Formula	Case	Theory	Remark	Result
Si3≡Si• dangling bond near the HfSiO4/Si(001) interface	0.5 Å into the Si from interface 2, the lower (001) face of Si against HfSiO4, total charge 0, reaction: Si-H + H′2 → Si-H′ + HH′	HISS	one path at one site in one model; the same calculation in HSE06 missed its lab check	energy of the initial state relative to the neutral passivated site alone and H2 in the gas 0.20 eV; energy of the transition state relative to the neutral passivated site alone and H2 in the gas 2.83 eV; energy of the final state relative to the neutral passivated site alone and H2 in the gas 0.16 eV
Si₂Ge≡Si• centre near the HfO2/SiO2/Si0.75Ge0.25(001) interface, Si0.75Ge0.25 pseudomorphically strained to Si	0.4 Å into the Si0.75Ge0.25 from interface 1, the upper (001) face of Si0.75Ge0.25 against SiO2, total charge 0, reaction: Si-H + H′2 → Si-H′ + HH′	HISS	one path at one site in one model; the same calculation in HSE06 missed its lab check	energy of the initial state relative to the neutral passivated site alone and H2 in the gas -0.24 eV; energy of the final state relative to the neutral passivated site alone and H2 in the gas 0.12 eV
an N dangling bond (backed by two Ga and one Al) near the interface of SiO2 on the polar faces of Al0.25Ga0.75N	0.8 Å into the Al0.25Ga0.75N from interface 2, the N face, (000-1), of Al0.25Ga0.75N against SiO2, total charge 0, reaction: N-H + H′2 → N-H′ + HH′	hybrid DFT (HSE06)	one path at one site in one model; not checked against measurements	energy of the initial state relative to the neutral passivated site alone and H2 in the gas 0.01 eV; energy of the transition state relative to the neutral passivated site alone and H2 in the gas 2.25 eV; energy of the final state relative to the neutral passivated site alone and H2 in the gas 0.01 eV
Ge dangling bond backed by two Si and one Ge near the interface of SiO2 on relaxed Si0.25Ge0.75(001)	0.9 Å into the Si0.25Ge0.75 from interface 1, total charge 0, reaction: Ge-H + H′2 → Ge-H′ + HH′	DFT (r2SCAN)	one path at one site in one model; the same calculation in HSE06 missed its lab check	energy of the initial state relative to the neutral passivated site alone and H2 in the gas -0.01 eV; energy of the transition state relative to the neutral passivated site alone and H2 in the gas 2.99 eV